First-principles data

When MgO (+0.8% strain applied along the [110] axis) is calculated with HSE06, the computed bandgap energy is 6.45 eV. As measured, unstrained MgO (magnesia, Fm-3m) has a band gap of 7.8 eV.

We ran DD-RSH-CAM on ordered CsCuClI0.5Br0.5 (No. 38) and found that its computed bandgap energy is 5.25 eV.

When Pt3Cd (Pm-3m) is calculated with PBEsol, the computed bandgap energy is 0.00 eV.

When KSe8 (I-4m2) is calculated with HSE06, the computed bandgap energy is 0.00 eV.

When Sr2HgAs2 (Cmc21) is calculated with HSE06, the computed bandgap energy is 0.66 eV.

We ran vdW-DF2 on In6N2P3As (No. 156) and found that its computed bandgap energy is 0.00 eV.

When Li2HgSiSe2Te2 (No. 42) (+3.6% [010]/[100] shear strain) is calculated with LMBJ, the computed bandgap energy is 1.22 eV.

When AgInSeTe (No. 24) is calculated with TPSSh, the computed bandgap energy is 0.76 eV.